Calculated properties

Crystal	Symmetry	Case	Functional	Result
Aurivillius-phase SBT	Cmc2₁	substitutional sodium on the strontium site	r²SCAN	d_min(Na–O), q = +1 2.44 Å; displacement of Na from the lattice site in charge state +1 0.17 Å; d_min(Na–O), q = 0 2.48 Å; displacement of Na from the lattice site in charge state 0 0.19 Å
ZnMgO₂	Pmc2₁	interstitial sodium, atomically ordered alloy	r²SCAN	d_min(Na–O), q = +1 2.17 Å
orthorhombic perovskite lead zirconium oxide	Pbam	substitutional sodium on the lead site, 4h site, CN = 8 (O), d_avg = 2.73 Å	r²SCAN	d_min(Na–O), q = -1 2.53 Å; displacement of Na from the lattice site in charge state -1 0.08 Å